Simulation summary

tetragonal Y2BiO2(001)/cubic SrTiO3(100) by r2SCAN+rVV10 (remark: this method failed a lab check: work of separation) -> work of separation per unit area 3.01 J m-2
cubic GaSb(110)/cubic Bi2Sn2O7(110) by r2SCAN+rVV10 -> work of separation per unit area 0.374 J m-2, minimum interfacial distance 1.85 Å, interfacial dipole shift -0.0521 eV
orthorhombic Co2Si(100)/rhombohedral B(01-12) by r2SCAN+rVV10 (remark: this method failed a lab check: work of separation) -> work of separation per unit area 5.36 J m-2
cubic TiRu(110)/hexagonal AlN(11-20) by r2SCAN+rVV10 (remark: this method failed a lab check: work of separation) -> work of separation per unit area 2.83 J m-2
cubic RbI(100)/tetragonal Sr4As2O(001) by r2SCAN+rVV10 -> work of separation per unit area 0.269 J m-2, minimum interfacial distance 3.43 Å, interfacial dipole shift -0.340 eV
cubic TiN(100)/α-Po(100) by r2SCAN+rVV10 -> work of separation per unit area 1.17 J m-2, minimum interfacial distance 3.01 Å, ΔΦ (TiN relative to Po) -1.73 eV
F-43m ZnS(110) on P21/m TiS3(10-1) by r2SCAN+rVV10 -> work of separation per unit area 0.319 J m-2, minimum interfacial distance 2.51 Å, interfacial dipole shift 0.123 eV
cubic ScAl3(111)/fluorite CaF2(111) by r2SCAN+rVV10 (remark: this method failed a lab check: work of separation) -> work of separation per unit area 0.464 J m-2